DFT results

With HSE06 hybrid DFT, we obtain for the B_{C}-V_{Si} complex in 4H-SiC (P6_3mc) (at the hexagonal Si site and the quasi-cubic C site, total magnetic moment 1 μB (charge +2) and 0 μB (charge +1), metastable state of charge +1) (remark: it has rearranged away from the named sites; a lower state was found; one charge is never the lowest (negative U); the same atoms are lower as another defect; such values missed their lab check) an E(q = +2, Req of q = +1) − E(q = +2, Req of q = +2) of 0.30 eV, a mean number of phonons emitted (Huang–Rhys factor) on relaxing in charge state +2 from the charge +1 geometry of 4.9, an effective harmonic phonon energy of the q = +2 potential energy curve in the +2/+1 configuration coordinate diagram of 51 meV, an E(q = +1, Req of q = +2) − E(q = +1, Req of q = +1) of 0.35 eV, a mean number of phonons emitted (Huang–Rhys factor) on relaxing in charge state +1 from the charge +2 geometry of 5.6 and an effective harmonic phonon energy of the q = +1 potential energy curve in the +2/+1 configuration coordinate diagram of 55 meV.
Calculations on O bound to the N vacancy in Ta4N5 (I4/m) (symmetry-distinct N site of lowest energy, 5 O–Ta and 1 O–N contacts) with r2SCAN meta-GGA yield a shortest O-Ta interatomic distance of 2.24 Å, a shortest O-N interatomic distance of 2.87 Å and an off-center displacement of O from the vacancy at the nearest ideal N site of 0.03 Å.
With r²SCAN+rVV10, we obtain for a CuInP2S6-type AgAlP2Se6 monolayer (dipole-up state, relaxation started from a polar geometry) (remark: this method missed its lab check; it has no polar well) a signed offset of the mobile cation above the layer's midplane of 0.002 Å.
With harmonic transition-state theory on r²SCAN+rVV10//rev-vdW-DF2, we obtain for the reaction CH3OH* → CH3* + OH* on Ru(10-15) precovered with 2.2 tmm per nm² (1.35 nm² cell, tmm: trimethylenemethane) (remark: the same calculation in rev-vdW-DF2 missed its lab check on clean surfaces' barriers; the layer rearranges into a lower form than its reference; the layer has a lower arrangement that the search missed; counts from the reactant's rearranged layer; the search may have missed a lower arrangement of the layer) a log10 of the rate constant of the forward reaction in s⁻¹ at 200 °C of -2.8, a log10 of the rate constant of the forward reaction in s⁻¹ at 300 °C of -0.2 and a log10 of the rate constant of the forward reaction in s⁻¹ at 400 °C of 1.7.
Calculations on one impact of a neutral 50 eV Ar atom on adsorbate-free Cu(111) (30° off-normal incidence, aimed along a line 0.44 Å from one top-layer Cu atom and 1.77 Å from another, substrate temperature 0 K, depths relative to the highest substrate atom, negative above it) with r²SCAN molecular dynamics (remark: one trajectory, not a mean) yield a projectile depth in the 23.6 fs snapshot of -1.10 Å, a projectile depth in the 32.6 fs snapshot of -1.33 Å, a projectile depth in the 48.4 fs snapshot of -2.06 Å, a projectile depth in the 64.5 fs snapshot of -2.88 Å, a projectile depth in the 72.5 fs snapshot of -3.30 Å and a projectile depth in the 88.5 fs snapshot of -4.14 Å.
Calculations on interstitial Pd (Pd_{i}) diffusion in Ti2CN (I4_1/amd) (ordered phase of the alloy) with RPBE on r²SCAN geometries (remark: not checked against measurements) yield a migration energy along [100] of 1.88 eV, a migration barrier in all three dimensions of 2.14 eV, a solution energy at the highest saddle point, relative to bulk Pd of 9.43 eV, an energy of the true interstitial relative to the lowest-energy configuration, in which it occupies a host site of 1.26 eV and a migration barrier for purely interstitial diffusion, without occupying a host lattice site of 0.62 eV.
With r²SCAN+rVV10, we obtain for initially clean ZrN(100) after adsorption of 14.3 Br atoms per nm² (lateral cell area of 0.84 nm²) (remark: a rebuilt layer, which a real surface needn't reach; its electronic state is in doubt) a number of broken back bonds per cell of 28.
Calculations on inward diffusion of S at the Si-terminated NbSi2(10-12) surface (1.0 S atoms/nm², from its most stable site up to 2.15 Å deep to that 2.15 to 4.3 Å deep) with rev-vdW-DF2 (remark: not checked against measurements; a host atom moved far off its site; metastable, as a structure with a displaced host atom lies over 1 eV lower; the saddle leads to a state with a displaced host atom; not the effective barrier, as the route passes a lower minimum that would trap the atom) yield an energy of the saddle point relative to the starting site, without zero-point energy of 1.06 eV.